According to hybrid DFT (HSE06), ZnIr2Sn2 in P-3m1 (on the lattice of MgIr2Sn2) has a calculated band gap Eg of 0.00 eV.
According to DFT (PBEsol), rhombohedral SnPbLa2O6 in R-3 has an electron band mass of 0.97 mₑ.
At the DFT (PBEsol) level, orthorhombic ruthenium monoboride in Immm shows a volume per atom of 10.1 Å³ per atom.
According to DFT (r2SCAN), Mn5Ni in P-62m has a mass density of 8.916 g/cm3, a mean distance to the closest neighbouring atom of 2.424 Å, an a of 4.275 Å, a lattice constant c of 3.924 Å and a ⟨dNN⟩ (Ni site, 12-fold coordination) of 2.447 Å.